{"compound": "a-Al2O3 (7.2 OH/nm²)", "system": "HfCl4 adsorbed on a full inhibitor layer of acetylacetone (enol) (bound by Hacac + OH* → C5H7O2* + H2O; 3.6 per nm²), 1.11 nm² cell, gas at 10 Pa", "method": "transition-state theory on HSE06-D3(BJ)//r²SCAN+rVV10", "remark": "not checked against measurements; one patch of a glass that a learned potential made; the slab has a lower form; with estimated vibrations", "common logarithm of the fraction of sites occupied by the intact molecule at equilibrium at 250 °C, disregarding reactions": 0.0}
{"compound": "alpha-GaN", "system": "Ru dopant on a Ga site, net spin 1 μB at charge 0 and 2 μB at charge -1, in a metastable form at charge -1", "method": "HISS", "remark": "a lower electronic state was found; the carrier changes its orbital on the way; such barriers missed their lab check, and real ones can be far lower", "classical electron-capture energy barrier from the crossing of the configuration-coordinate curves, initial charge 0 [eV]": 0.00, "electron capture barrier from Marcus theory (initial charge state 0) [eV]": 0.00, "nonradiative hole capture barrier in the Marcus approximation, charge state -1 before capture [eV]": 2.23}